First-principles data

## quartz (SiO₂) (P3₂21, no. 154), Fe_{Si} defect, charge -1, spin 5/2, about C2 symmetry, nucleus: O with 1 Si at 1.58 Å and 1 Fe at 1.84 Å, 1.84 Å from the atom with the most spin, mean of 2 alike
DD-PBE0 on HSE06 geometries results
Fermi contact hyperfine coupling a_iso of ¹⁷O: -15.7 MHz
uniaxial hyperfine constant b of the oxygen-17 nucleus (A∥ = a + 2b): -1.86 MHz
electric quadrupole interaction constant eQV_zz/h of O-17: -3.45 MHz
spin density integrated over the atom's Voronoi cell: 0.140 electrons

## monoclinic HfO2 (P21/c), interstitial Ru, charge +1, spin 1/2, about Ci symmetry, nucleus: O with 4 Hf at 2.13 to 2.28 Å, 3.37 Å from the atom with the most spin, mean of 2 alike
PBEsol on HSE06 geometries results
Fermi contact hyperfine coupling a_iso of ¹⁷O: -1.30 MHz
uniaxial hyperfine constant b of the oxygen-17 nucleus (A∥ = a + 2b): -0.72 MHz
electric quadrupole interaction constant eQV_zz/h of O-17: -0.66 MHz
spin density integrated over the atom's Voronoi cell: 0.004 electrons